a mean-field microkinetic model on rev-vdW-DF2 (worse than guessing on published processes) gives thermal ALD of NiAl on Al-terminated NiAl(100) from Ni(iPr-dad)2, then Al(N(CH3)2)3, then H2 (doses: 10 Pa for 2 s then 100 Pa for 10 s then 100 Pa for 10 s, with 5 s purges, iPr-dad: 1,4-diisopropyl-1,4-diazabutadiene) (remark: this model missed its lab check; the model has no sink for the precursor's carbon, so any that stays limits growth; no growth of NiAl, with solid C favoured; that may be false, as this functional puts deposition too far uphill; the co-reactant alone keeps depositing its own metal; not yet steady) a net growth per cycle of aluminum at a deposition temperature of 200 °C of 0.24 atoms/nm² and a net growth per cycle of nickel at a deposition temperature of 200 °C of 0.00 atoms/nm².
a mean-field microkinetic model on r²SCAN+rVV10//rev-vdW-DF2 (worse than guessing on published processes) gives thermal ALD of CoAl on Al/Co-terminated CoAl(110) from Co(tmeda)Cl2, then Al(CH3CH(CH2)CH3)3 (doses: 10 Pa for 2 s then 100 Pa for 10 s, with 5 s purges, tmeda: tetramethylethylenediamine) (remark: this model missed its lab check; the model has no sink for the precursor's carbon, so any that stays limits growth; the slab's lower magnetic state isn't used; no growth of CoAl, with solid C favoured; that may be false, as this functional puts deposition too far uphill) a net growth per cycle of aluminum at a deposition temperature of 400 °C of 0.00 atoms/nm² and a net growth per cycle of cobalt at a deposition temperature of 400 °C of 0.00 atoms/nm².
a mean-field microkinetic model on rev-vdW-DF2 (worse than guessing on published processes) predicts that thermal ABC-type ALD of Al₃Ti (A = Ti(CH₃)Cl₃, B = Al(CH₃)₂Cl, C = H₂) on Al-terminated Al₃Ti(110) (doses: 10 Pa for 2 s then 100 Pa for 10 s then 100 Pa for 10 s, with 5 s purges) (remark: this model missed its lab check; growth from the precursor alone may be false; the model has no sink for the precursor's carbon, so any that stays limits growth; saturation is unsure, as dense layers rebuild the surface; no growth of Al3Ti, with solid TiC favoured; that may be false, as this functional puts deposition too far uphill; not yet steady) has a net growth per cycle of aluminum at a deposition temperature of 200 °C of 0.024 atoms/nm² and a net growth per cycle of titanium at a deposition temperature of 200 °C of 0.061 atoms/nm².
a mean-field microkinetic model on optB88-vdW//rev-vdW-DF2 (worse than guessing on published processes) gives thermal ALD of ZrAl3 on Al-terminated D023-ZrAl3(110) from ZrF4, then Al(CH3)3 (doses: 10 Pa for 2 s then 100 Pa for 10 s, with 5 s purges) (remark: this model missed its lab check; saturation is unsure, as dense layers rebuild the surface; the cycles deposit an excess of the co-reactant's metal, with solid C favoured; the co-reactant alone keeps depositing its own metal) a net growth per cycle of aluminum at a deposition temperature of 400 °C of 3.1 atoms/nm² and a net growth per cycle of zirconium at a deposition temperature of 400 °C of 0.00 atoms/nm².